Computed values

the aqueous cleavage of the Si-Si bond of SiH(GeH3)(SiH3)-SiH3 (a cluster model of SiGe) by HF, 3 further explicit waters, etchant at 1 mol/L, associative path
functional: PBE0-D3(BJ)/SMD//B3LYP-D4
remark: this method missed its lab check; in ωB97M-V/SMD it lies below a neighboring minimum, so is no barrier from that side
G$_{rel}$ of the 1st TS (Si–F formation with 2-fold H transfer, 25 °C, separated reactants as reference): 79.8 kJ/mol

aqueous Si–N bond cleavage in SiF$_3$-NHSiH$_3$ (Si3N4 cluster model) by H2O with the assistance of H$_3$PO$_4$, plus 3 explicit H2O, etchant conc. 1 M, proceeding associatively
functional: DLPNO-CCSD(T)/CBS//B3LYP-D4 plus ωB97M-V/SMD solvation
remark: this method missed its lab check; no saddle was found, so a constrained structure stands in for it
G(TS1) − G(separated reactants) for Si–O formation at 25 °C: 31.7 kJ/mol
free energy of the sixth transition state (Si-N bond breaking) relative to the isolated reactants at 25 °C: 8.3 kJ/mol

the aqueous cleavage of the Si-Si bond of Si(OH)3-SiH2OH (a cluster model of silicon) by water, 3 further explicit waters, in pure water, associative path
functional: ωB97M-V/SMD//B3LYP-D4
remark: this method missed its lab check; in ωB97M-V/SMD it lies below a neighboring minimum, so is no barrier from that side
G$_{rel}$ of the 1st TS (Si–O formation with 2-fold H transfer, 25 °C, separated reactants as reference): 84.6 kJ/mol
ΔG of TS2 vs. separated reactants (H transfer, 25 °C): 84.2 kJ/mol

aqueous cleavage of the Si-Si bond of Si(OH)-Si at a corner of a ten-atom cage cut from silicon and capped with H, as on a (111) face (a cluster model of silicon) by HF, plus 3 explicit H2O, etchant conc. 1 M, proceeding associatively
functional: LC-ωPBE-D3(BJ)/SMD//B3LYP-D4
remark: this method missed its lab check; in ωB97M-V/SMD it lies below a neighboring minimum, so is no barrier from that side
G$_{rel}$ of the 1st TS (Si–F formation with 2-fold H transfer, 25 °C, separated reactants as reference): 66.0 kJ/mol

Si–O bond-breaking reaction of the SiO$_2$ model cluster SiF$_3$-OSiH$_3$ with HO$_2$⁻ (O–O bond retained) in water, plus 3 explicit H2O, etchant conc. 1 M, proceeding associatively
functional: ωB97M-V/C-PCM//B3LYP-D4
remark: this method missed its lab check; no saddle was found, so a constrained structure stands in for it; in ωB97M-V/SMD it lies below a neighboring minimum, so is no barrier from that side
G(TS1) − G(separated reactants) for Si–O formation at 25 °C: 20.9 kJ/mol

the aqueous cleavage of the In-As bond of In(OH)2(H2O)-AsH2 (a cluster model of InAs) by OH⁻, 3 further explicit waters, etchant at 1 mol/L, hydrolysis
functional: ωB97M-V/C-PCM//B3LYP-D4
remark: this method missed its lab check; no saddle was found, so a constrained structure stands in for it; includes the metal's uptake of water; the metal may hold too few waters
Gibbs energy of the first transition state relative to the separated reactants (In-As breaks, 25 °C): 48.2 kJ/mol

oxidation of the Ge-Si bond in the SiGe cluster model Ge(GeH$_3$)$_2$(OH)-SiH$_3$ by aqueous peracetic acid, stepwise oxidation mechanism, 3 additional explicit waters, etchant concentration 1 mol/L
functional: r2SCAN-D4/SMD//B3LYP-D4
remark: this method missed its lab check; the vibrations don't confirm a saddle
G(TS1) − G(separated reactants) for Si–O formation at 25 °C: 68.7 kJ/mol

the aqueous oxidation of the Si-Si bond of SiH2-SiH2 in the ring SiH2(SiH2)3 (a cluster model of amorphous silicon) by peracetic acid, 3 further explicit waters, etchant at 1 mol/L, multistep oxidation
functional: LC-ωPBE-D3(BJ)/SMD//B3LYP-D4
remark: this method missed its lab check; in ωB97M-V/SMD it lies below a neighboring minimum, so is no barrier from that side
G$_{rel}$ of the 1st TS (Si–O formation with 2-fold H transfer, 25 °C, separated reactants as reference): 81.9 kJ/mol